Task: estimate the rev-vdW-DF2 result for substitutional Ir on the Si site 3.1 Å below the Ni-terminated δ-Ni$_2$Si(100) surface (unit cell with b < a < c) (remark: a whole plane shifted sideways, so it may depend on the slab's size).
Answer: height of Ir above the clean surface's top atoms -2.89 Å, displacement of Ir from the lattice site 0.22 Å, distance from Ir to the nearest Ni 2.40 Å, distance from Ir to the nearest Si 2.43 Å, Bader charge of Ir -0.60 e and largest displacement of a host atom 0.77 Å

Task: estimate the rev-vdW-DF2 result for the Rh(110) slab with a single Ir-for-Rh substitution at 1.2 Å depth.
Answer: height of Ir above the clean surface's top atoms -1.18 Å, displacement of Ir from the lattice site 0.02 Å, distance from Ir to the nearest Rh 2.61 Å, Bader charge of Ir -0.10 e and largest displacement of a host atom 0.01 Å

Task: estimate the rev-vdW-DF2 result for the Ir_Si defect in the topmost plane of the Si-terminated (111) surface of NiSi$_2$ (structural relaxation displaces iridium from the site).
Answer: height of Ir above the clean surface's top atoms -2.22 Å, displacement of Ir from the lattice site 2.22 Å, distance from Ir to the nearest Si 2.49 Å, distance from Ir to the nearest Ni 2.71 Å, Bader charge of Ir -1.09 e and largest displacement of a host atom 0.25 Å